DFT results

formula	space group	case	theory	remark	result
ferroelectric NbLiO3	R3c, rhombohedral	Ti at an interstitial site	HSE	this charge state isn't settled	shortest Ti–O bond length, q = +2 1.97 Å
MgO	Fm-3m	interstitial Ti	HSE	the guest may have taken a host atom's site	shortest Ti–O bond length, q = +4 1.82 Å
ferroelectric TaLiO3	-	Ti-on-Li substitution	HSE	-	shortest Ti–O bond length, q = 0 2.10 Å; displacement of Ti from the lattice site in charge state 0 0.37 Å; shortest Ti–O bond length, q = -1 2.07 Å; displacement of Ti from the lattice site in charge state -1 0.38 Å
monoclinic ZrO2	-	Ti-on-Zr substitution	DD-RSH-CAM	this charge state isn't settled	shortest Ti–O bond length, q = -2 2.15 Å; displacement of Ti from the lattice site in charge state -2 0.05 Å
c-In2O3	-	Ti at an interstitial site	DD-RSH-CAM	this charge state isn't settled	shortest Ti–O bond length, q = +4 1.85 Å; shortest Ti–O bond length, q = +3 1.97 Å
HfZrO4	Cmmm	interstitial Ti	HSE	-	shortest Ti–O bond length, q = +4 1.86 Å; shortest Ti–O bond length, q = +3 1.92 Å; shortest Ti–O bond length, q = +2 1.97 Å; shortest Ti–O bond length, q = +1 2.06 Å; shortest Ti–O bond length, q = 0 2.13 Å; shortest Ti–O bond length, q = -1 2.14 Å
α-Ga2O3	R-3c	interstitial Ti	HSE	-	shortest Ti–O bond length, q = +3 2.00 Å; shortest Ti–O bond length, q = +2 2.00 Å
hexagonal La2O3	P-3m1, trigonal	Ti-on-La substitution	HSE	-	shortest Ti–O bond length, q = +1 1.82 Å; displacement of Ti from the lattice site in charge state +1 0.75 Å; shortest Ti–O bond length, q = 0 1.89 Å; displacement of Ti from the lattice site in charge state 0 0.62 Å; shortest Ti–O bond length, q = -1 1.94 Å; displacement of Ti from the lattice site in charge state -1 0.94 Å